DFT results

am-InGaZnO<sub>4</sub>, In atom (with a share of the trapped electrons; neighbours O at 2.09, 2.13, 2.18 and 2.42 Å; nearest metal Zn at 2.67 Å; 1.81 Å from the defect) at an O vacancy (charge 0; the missing O was bonded to 2 In, 1 Ga and 1 Zn; nearest metals In at 1.8 Å, Zn at 1.9 Å, Ga at 2.2 Å, In at 2.7 Å and Zn at 3.2 Å) | HSE06 on r2SCAN geometries (remark: such values missed their lab check, which had only other elements; a learned potential made the glass) | quadrupole coupling C_Q of ¹¹⁵In: -275 MHz | field-gradient asymmetry η: 0.27
amorphous In-Ga-Zn oxide (In:Ga:Zn = 10:1:1), In atom (bonded to 7 O; to 6 O without the defect; 3.21 Å from the defect) at interstitial H (charge -1; as a hydroxyl; nearest metals In at 2.4 Å, In at 2.5 Å, In at 2.5 Å, In at 2.6 Å and In at 3.1 Å) | HSE06 on r2SCAN geometries (remark: such values missed their lab check, which had only other elements; a learned potential made the glass; it may ionize in a larger cell; metals trap two of the electrons, and in HSE06 such forms are almost never as stable as charge +1; includes a lasting rearrangement of the glass) | quadrupole coupling C_Q of ¹¹⁵In: 261 MHz
amorphous multicomponent oxide with In, Ga and Zn cations in a mole ratio of 3:1:2, In atom (with a share of the trapped electrons; neighbours O at 2.13, 2.17, 2.39 and 2.42 Å; nearest metal Zn at 2.63 Å; 2.0 Å from the defect) at an O vacancy (charge 0; the missing O was bonded to 3 In and 1 Zn; nearest metals Zn at 1.5 Å, In at 2.0 Å, In at 2.4 Å, In at 2.7 Å and In at 3.4 Å) | r²SCAN (remark: such values missed their lab check, which had only other elements; a learned potential made the glass; includes a lasting rearrangement of the glass) | quadrupole coupling C_Q of ¹¹⁵In: -341 MHz | field-gradient asymmetry η: 0.55
amorphous In-Ga-O with In:Ga = 1:5, In atom (bonded to 5 O at 2.08 to 2.26 Å), pristine structure from quench run 2 | r2SCAN with semicore states (remark: such values missed their lab check, which had only other elements; a learned potential made the glass) | quadrupole coupling C_Q of ¹¹⁵In: 282 MHz
amorphous In-Ga-O with In:Ga = 1:1, In atom (bonded to 4 O and 1 H; to 5 O without the defect; 1.94 Å from the defect) at an O vacancy holding one H (charge +1; as H on metal; the missing O was bonded to 2 In and 1 Ga; nearest metals Ga at 1.7 Å, In at 2.1 Å, In at 2.8 Å, Ga at 3.1 Å and Ga at 3.2 Å) | HSE06 on r2SCAN geometries (remark: such values missed their lab check, which had only other elements; a learned potential made the glass) | quadrupole coupling C_Q of ¹¹⁵In: 187 MHz
am-In<sub>2</sub>O<sub>3</sub>, In atom (with a share of the trapped electrons; neighbours O at 2.06, 2.07, 2.19 and 2.23 Å; nearest metal In at 2.99 Å; 3.21 Å from the defect) at interstitial H (charge -1; as a hydroxyl; nearest metals In at 2.6 Å, In at 2.7 Å, In at 2.7 Å, In at 3.2 Å and In at 3.2 Å) | LAK on r2SCAN geometries (remark: such values missed their lab check, which had only other elements; a learned potential made the glass; it may ionize in a larger cell; metals trap two of the electrons, and in HSE06 such forms are almost never as stable as charge +1; includes a lasting rearrangement of the glass) | quadrupole coupling C_Q of ¹¹⁵In: -214 MHz | field-gradient asymmetry η: 0.57
amorphous multicomponent oxide with In, Ga and Zn cations in a mole ratio of 4:2:3, In atom (neighbours O at 2.05, 2.07, 2.13 and 2.14 Å; H at 2.00 Å; nearest metal In at 3.30 Å; 2.0 Å from the defect) at interstitial H (charge -1; as H on metal; nearest metals In at 2.0 Å, In at 2.0 Å, In at 2.3 Å, Zn at 3.0 Å and Zn at 3.0 Å) | LAK on r2SCAN geometries (remark: such values missed their lab check, which had only other elements; a learned potential made the glass; usually not the lowest form at this charge; includes a lasting rearrangement of the glass) | quadrupole coupling C_Q of ¹¹⁵In: -217 MHz | field-gradient asymmetry η: 0.37
amorphous multicomponent oxide with In, Ga and Zn cations in a mole ratio of 2:1:1, In atom (bonded to 5 O at 2.03 to 2.34 Å), pristine structure from quench run 6 | HSE06 on r2SCAN geometries (remark: such values missed their lab check, which had only other elements; a learned potential made the glass) | quadrupole coupling C_Q of ¹¹⁵In: -359 MHz
amorphous In-Ga-O with In:Ga = 2:1, In atom (bonded to 5 O; 3.12 Å from the defect) at an O vacancy holding one H (charge +1; as H on metal; the missing O was bonded to 2 In and 1 Ga; nearest metals In at 2.0 Å, In at 2.1 Å, Ga at 2.8 Å, In at 3.1 Å and Ga at 3.2 Å) | HSE06 on r2SCAN geometries (remark: such values missed their lab check, which had only other elements; a learned potential made the glass; includes a lasting rearrangement of the glass) | quadrupole coupling C_Q of ¹¹⁵In: 151 MHz
amorphous In-Ga-Zn oxide (In:Ga:Zn = 2:3:1), In atom (bonded to 5 O; 2.88 Å from the defect) at an O vacancy holding two H (charge +2; as one H on metal and a hydroxyl; the missing O was bonded to 2 In, 1 Ga and 1 Zn; nearest metals Ga at 1.8 Å, In at 2.2 Å, Zn at 2.5 Å, In at 2.5 Å and In at 3.6 Å) | r²SCAN (remark: such values missed their lab check, which had only other elements; a learned potential made the glass; the sign means little, as η is near 1) | quadrupole coupling C_Q of ¹¹⁵In: -76 MHz | field-gradient asymmetry η: 0.97
amorphous In-Zn oxide (In:Zn = 2:1), In atom (bonded to 5 O and 1 H; to 5 O without the defect; 2.10 Å from the defect) at interstitial H (charge -1; as H on metal; nearest metals Zn at 1.6 Å, In at 2.1 Å, In at 3.1 Å, In at 3.6 Å and Zn at 3.6 Å) | HSE06 on r2SCAN geometries (remark: such values missed their lab check, which had only other elements; a learned potential made the glass; usually not the lowest form at this charge) | quadrupole coupling C_Q of ¹¹⁵In: -216 MHz
amorphous In-Ga-Zn oxide (In:Ga:Zn = 2:1:3), In atom (bonded to 6 O; 3.89 Å from the defect) at an O vacancy holding two H (charge 0; as two H on metals; the missing O was bonded to 1 In, 1 Ga and 2 Zn; nearest metals Ga at 1.9 Å, Zn at 2.1 Å, Zn at 2.1 Å, In at 2.4 Å and Zn at 3.3 Å) | HSE06 on r2SCAN geometries (remark: such values missed their lab check, which had only other elements; a learned potential made the glass) | quadrupole coupling C_Q of ¹¹⁵In: -283 MHz
amorphous multicomponent oxide with In, Ga and Zn cations in a mole ratio of 1:2:1, In atom (bonded to 5 O; 3.61 Å from the defect) at an O vacancy (charge +2; the missing O was bonded to 2 Ga and 1 Zn; nearest metals Zn at 2.2 Å, Ga at 2.3 Å, Ga at 2.6 Å, Zn at 3.3 Å and Zn at 3.5 Å) | LAK on r2SCAN geometries (remark: such values missed their lab check, which had only other elements; a learned potential made the glass) | quadrupole coupling C_Q of ¹¹⁵In: 306 MHz
amorphous multicomponent oxide with In, Ga and Zn cations in a mole ratio of 3:1:1, In atom (bonded to 6 O; 3.46 Å from the defect) at an O vacancy holding one H (charge -1; as H on metal; the missing O was bonded to 2 In and 2 Zn; nearest metals Ga at 1.6 Å, In at 1.6 Å, Zn at 2.1 Å, Ga at 3.2 Å and Zn at 3.4 Å) | LAK on r2SCAN geometries (remark: such values missed their lab check, which had only other elements; a learned potential made the glass; it may ionize in a larger cell; metals trap two of the electrons, and in HSE06 such forms are almost never as stable as charge +1) | quadrupole coupling C_Q of ¹¹⁵In: -237 MHz
amorphous In-Ga-O with In:Ga = 3:1, In atom (neighbours O at 2.12, 2.12, 2.14, 2.16, 2.29 and 2.36 Å; nearest metal Ga at 3.05 Å; 3.98 Å from the defect) at an O vacancy (charge +2; the missing O was bonded to 2 In and 2 Ga; nearest metals In at 2.2 Å, Ga at 2.4 Å, In at 2.5 Å, Ga at 2.6 Å and Ga at 3.4 Å) | HSE06 on r2SCAN geometries (remark: such values missed their lab check, which had only other elements; a learned potential made the glass; includes a lasting rearrangement of the glass) | quadrupole coupling C_Q of ¹¹⁵In: -173 MHz | field-gradient asymmetry η: 0.88